compound	symmetry	system	functional	theoretical band gap [eV]	experimental value
cubic perovskite calcium hafnate	-	-	WC	3.53	-
SnGeGaSb3Te8	No. 6	-	DFT (LDA)	0.00	-
Hf2Nb3C2N3	C2/m	-	DFT-PBEsol	0.00	-
BiCuNCl	No. 160	-	r²SCAN+rVV10	0.40	-
GaPb2SbO6	No. 123	+2% biaxial strain in the (100) plane	PBE0@PBE	2.39	-
defect chalcopyrite Al2CdTe4	-	-	PBE0@PBE	2.98	-
ordered Hf0.5Zr0.5O2	-	sheet, +1% uniaxial strain in its plane, at right angles to a shortest lattice vector	HSE06@PBE	6.48	-
O3-potassium chromium disulfide	-	no spin	LDA+U	0.00	-
ZrSiO4	Cmmm	-	DFT-PBEsol	1.44	ZrSiO4 (phase not stated): band gap 6.5 eV
Zn3CaO4	No. 8	-	DFT-PBE	1.30	-
SnTiPb2O6	No. 25	+2.4% biaxial strain in the (001) plane	PBE0	4.01	-
cubic zirconium oxide	-	-	DFT-PBE	3.30	band gap 5.8 eV (cubic fluorite, indirect)
AlGaIn2P2As2	No. 8	-	HSE06@PBE	1.28	-
HfSi5N8	No. 166	-	DFT (LDA)	1.71	-
epsilon-molybdic oxide	-	+1.6% uniaxial strain along [010]	rVV10	1.72	unstrained MoO3 (Pnma): optical gap 3.05 eV (direct edge, optical spectra)
Zn5Ge3O8	No. 8	at 1 GPa	DFT (LDA)	0.23	-